First-principles data

Calculations on Ca3Ge2O8Pb in No. 5 with DFT-PBEsol yield a formation energy of -2.32 eV/atom.

With DFT (r2SCAN), we obtain for GaInLa2 in No. 225 a formation energy of -0.61 eV/atom.

Calculations on MgAu2ZnAl in P3m1 with PET-OMat-S (machine-learned potential) yield a formation energy of -0.42 eV/atom.

Calculations on FrPbCO3F in P-6m2 with DFT (r2SCAN) yield a formation energy of -1.91 eV/atom.

With hybrid DFT (HSE06), we obtain for F6PdRb2 in No. 225 a formation energy of -2.21 eV/atom.

Calculations on As4Cd2Ge in No. 62 with PET-OMAD-S+D3(BJ) (machine-learned potential) yield a formation energy of 0.00 eV/atom.

Calculations on AuSb2Sn4 in No. 12 with DFT-PBEsol yield a formation energy of 0.00 eV/atom.

With DFT (r2SCAN), we obtain for C2Ti2W in No. 160 a formation energy of -0.76 eV/atom.

With hybrid DFT (HSE06), we obtain for AsMnS4 in No. 12 (remark: doubtful: it includes the strain energy of another functional's geometry) a formation energy of -0.24 eV/atom.

With MACE-MPA-0 (machine-learned potential), we obtain for Al3AuLa3Si2 in No. 189 a formation energy of -0.67 eV/atom.

Calculations on Zr4C2SbS in P-6m2 with hybrid DFT (HSE06) (remark: doubtful: it includes the strain energy of another functional's geometry) yield a formation energy of -1.25 eV/atom.

With MS-B86bl, we obtain for AuS2Sb2 in No. 11 (remark: doubtful: it includes the strain energy of another functional's geometry) a formation energy of -0.08 eV/atom.

Calculations on AgGaSTe in No. 24 with DFT (r2SCAN) yield a formation energy of -0.45 eV/atom.

With DFT-PBEsol, we obtain for Ge2LaMnNb in No. 119 a formation energy of -0.49 eV/atom.

Calculations on Rb2NiS2 in Immm with DFT (r2SCAN) yield a formation energy of -1.01 eV/atom.

Calculations on CdS2Zn in No. 26 with DFT-PBEsol yield a formation energy of -0.73 eV/atom.